First-principles data

Rh3Ni7 in C2/m, monoclinic by PBEsol => D(E) averaged from about 0.2 eV below to about 0.2 eV above E_F 1.701 states/eV per atom, spin polarization P close to the Fermi level -34.02 %, largest on-site spin moment 0.644 μB
Sc5PTe4 in Immm by r2SCAN+D3(BJ) => D(E) averaged from about 0.2 eV below to about 0.2 eV above E_F 0.689 states/eV per atom
Li in I4/mmm, tetragonal by r2SCAN => D(E) averaged from about 0.2 eV below to about 0.2 eV above E_F 0.459 states/eV per atom, average electron speed at the Fermi level 8.784 10⁵ m/s, arithmetic mean of the Voigt and Reuss shear moduli 5.39 GPa, Young's modulus (Voigt–Reuss–Hill average) 14.22 GPa, stiffness matrix element C11 24.76 GPa, stiffness matrix element C12 2.67 GPa; vs observed: Li (bcc, Im-3m): shear modulus = 4.3 GPa, Young's modulus = 11.7 GPa
MoPt2-type VNi2 by vdW-DF3-opt1 => D(E) averaged from about 0.2 eV below to about 0.2 eV above E_F 0.860 states/eV per atom, average electron speed at the Fermi level 3.513 10⁵ m/s
HfTiNbSn in P4mm, tetragonal, under biaxial strain of +1.6% in the (001) plane by PBEsol+SOC => D(E) averaged from about 0.2 eV below to about 0.2 eV above E_F 0.728 states/eV per atom, average electron speed at the Fermi level 3.389 10⁵ m/s, elastic strain energy 5.882 meV atom⁻¹, mean in-plane stress σ_∥ (positive = tensile) 3.058 GPa
Cr3Co in Pm-3n, cubic by PBEsol => D(E) averaged from about 0.2 eV below to about 0.2 eV above E_F 1.433 states/eV per atom, spin polarization P close to the Fermi level -9.09 %, arithmetic mean of the Voigt and Reuss shear moduli 132.2 GPa, Young's modulus (Voigt–Reuss–Hill average) 341.9 GPa, stiffness matrix element C11 509.8 GPa, stiffness matrix element C12 157.3 GPa
YScAu2Pb2 in P3m1, trigonal by PBEsol (remark: doubtful: the average over energy may be far from the value at the Fermi level itself, and can even change the other way) => D(E) averaged from about 0.2 eV below to about 0.2 eV above E_F 0.230 states/eV per atom
VRe in Imma, on the lattice of VCr by BLYP => D(E) averaged from about 0.2 eV below to about 0.2 eV above E_F 0.524 states/eV per atom, average electron speed at the Fermi level 6.569 10⁵ m/s
Y5SbBi4 in I4/m by r2SCAN => D(E) averaged from about 0.2 eV below to about 0.2 eV above E_F 0.115 states/eV per atom
Ni2CuSn in P4/mmm, tetragonal, lattice parameters set to Pd2CuSn values by HSE06 => D(E) averaged from about 0.2 eV below to about 0.2 eV above E_F 0.420 states/eV per atom, spin polarization P close to the Fermi level -33.63 %, largest on-site spin moment 0.616 μB
CaCo2Pb2 in I4/mmm by r2SCAN => D(E) averaged from about 0.2 eV below to about 0.2 eV above E_F 0.460 states/eV per atom, arithmetic mean of the Voigt and Reuss shear moduli 27.45 GPa, Young's modulus (Voigt–Reuss–Hill average) 73.28 GPa, stiffness matrix element C11 107.4 GPa, stiffness matrix element C12 51.09 GPa, stiffness matrix element C13 58.69 GPa
MnTiVO4 in Cm, monoclinic, under biaxial strain of +0.8% in the (010) plane by PBEsol (remark: doubtful: the average over energy may be far from the value at the Fermi level itself, and can even change the other way) => D(E) averaged from about 0.2 eV below to about 0.2 eV above E_F 0.360 states/eV per atom
Co3Ni2Cu2 in R3m, rhombohedral, under an applied pressure of 6 GPa by PBEsol => D(E) averaged from about 0.2 eV below to about 0.2 eV above E_F 0.892 states/eV per atom, spin polarization P close to the Fermi level -63.13 %, largest on-site spin moment 1.589 μB
beta-U2N3 by OFR2 => D(E) averaged from about 0.2 eV below to about 0.2 eV above E_F 0.670 states/eV per atom, spin polarization P close to the Fermi level 92.43 %, largest on-site spin moment 1.507 μB
Hf2Ge in I4/mcm, tetragonal, +1% axial strain in the [001] direction by HSE06 (remark: doubtful) => D(E) averaged from about 0.2 eV below to about 0.2 eV above E_F 0.358 states/eV per atom
Ti4FeRh in P4/mmm, tetragonal, -1.5% axial strain in the [110] direction by PBEsol => D(E) averaged from about 0.2 eV below to about 0.2 eV above E_F 0.821 states/eV per atom, elastic strain energy 1.990 meV atom⁻¹, applied uniaxial stress (σ > 0 for tension) -2.784 GPa